Computed values

| Crystal | Symmetry | System | Theory | Remark | Result |
|---|---|---|---|---|---|
| In2Ni3Sn | P6/mmm | - | SevenNet-0 (machine-learned potential) | - | C44 22.93 GPa; Poisson's ratio (Voigt–Reuss–Hill average) 0.393; polycrystalline longitudinal sound velocity 4.212 km s⁻¹; speed of sound (shear waves, polycrystal) 1.766 km s⁻¹; Debye temperature from elastic wave velocities 228.9 K |
| Al2Se3SrTe | Aem2 | - | r2SCAN | - | mean high-frequency relative permittivity 5.226; directionally averaged long-wavelength refractive index 2.286 |
| CaCs2I4 | I4/mmm | - | DD-r2SCANH | - | calculated smallest valence-to-conduction band gap at the same k-point 6.439 eV |
| ordered Ga0.5Al0.5Sb | P3m1 | uniaxially strained by -1% along [0001] | M08-HX | - | calculated smallest valence-to-conduction band gap at the same k-point 3.097 eV |
| CdTe | R3m | - | PBEsol | - | minimum optical phonon frequency ω_min at the Γ point (imaginary modes negative) 18.38 cm^-1 |
| Cd2MgSeTe2 | P3m1 | - | LDA | - | bulk modulus B_0 46 GPa |
| CdIn2Ti2Zr | I4/mmm | - | HSE06 | - | minimum optical phonon frequency ω_min at the Γ point (imaginary modes negative) 73.85 cm^-1 |
| Al2Ir | C2/m | lattice parameters set to Al2Cu values | AM05 | - | DOS within ~0.2 eV of E_F 0.378 states/eV per atom |
| O2RbSc | R-3m | - | PBEsol | without LO-TO splitting | ω_max(Γ) 543 cm^-1 |
| B2CuTi2 | Cmmm | - | PBEsol | without LO-TO splitting | ω_max(Γ) 859 cm^-1 |
| Mn2Pb3Se2Te3 | R3m | - | r2SCAN+rVV10 | not the ground state | CBM effective mass 0.18 m0 |
| InSbS3 | C2/m | +0.5% biaxial strain in the (100) plane | LDA | - | cell volume per atom 23 A^3/atom |